Compound	Case	Theory	Remark	Electric quadrupole interaction constant C_Q(⁶⁷Zn) [MHz]
low-density amorphous InGaZnO₄ (5.24 g/cm³)	Zn atom (bonded to 4 O; 3.66 Å from the defect) at an O vacancy holding one H (charge +1; as H on metal; the missing O was bonded to 1 In, 1 Ga and 1 Zn; nearest metals Zn at 1.9 Å, In at 2.2 Å, Zn at 2.7 Å, Ga at 2.9 Å and In at 3.2 Å)	HSE06 on r2SCAN geometries	such values missed their lab check; a learned potential made the glass	-27.6